Formula & Space group & Functional & K_0 [GPa] \\
\hline
Tl3In2AlSe6 & I4/mcm & r²SCAN+rVV10 & 33 \\
ZnGaAsTe & Pmn21, orthorhombic & r²SCAN+rVV10 & 62 \\
LaAlBr6 & Pnna, orthorhombic & r²SCAN & 7 \\
K2HgCdF6 & P21/c & r²SCAN+rVV10 & 59 \\
Zr3FeAl5 & P-3m1, trigonal & r²SCAN & 122 \\
Ni4Re2O11 & P321, trigonal & r²SCAN+U+rVV10 & 47 \\
NaNi2AlO6 & P2/m, monoclinic & r²SCAN+U+rVV10 & 72 \\
CaHfAs2 & R-3m & r²SCAN & 78 \\